Calculated properties

r2SCAN+rVV10 predicts that polar orthorhombic (Pca21) Hf0.5Zr0.5O2 with Ga on 12.5% of the cation sites and Ta on 12.5% of the cation sites (stress-free, one quasi-random Hf12Zr12Ga4Ta4O64 cell) (remark: not checked against measurements) has an orientationally averaged ε_∞ of 4.92.

PBEsol predicts that tetragonal (P42/nmc) HfO2 with Mn on 6.25% of the cation sites and compensating vacancies on 3.12% of the O sites (stress-free, one quasi-random Hf30Mn2O62 cell) (remark: not checked against measurements; the tetragonal cell is distorted, and is tetragonal only on average) has an orientationally averaged ε_∞ of 5.14.

r²SCAN gives P42/nmc-phase Hf0.5Zr0.5O2 whose cation sites are 6.25% Y and whose O sites are 1.56% vacant, the vacancies compensating the dopant (polar-phase (111) in-plane lattice, ε_∥ = -1%, this phase in its lowest-energy epitaxial orientation, single quasirandom Hf15Zr15Y2O63 supercell) (remark: not checked against measurements; the tetragonal cell is distorted, and is tetragonal only on average) an orientationally averaged ε_∞ of 4.82.

r²SCAN gives monoclinic ZrO2 (P21/c) alloyed with Te at 12.5% of the metal sites (fully relaxed Zr28Te4O64 supercell, one special quasi-random structure) (remark: not checked against measurements) an orientationally averaged ε_∞ of 5.08.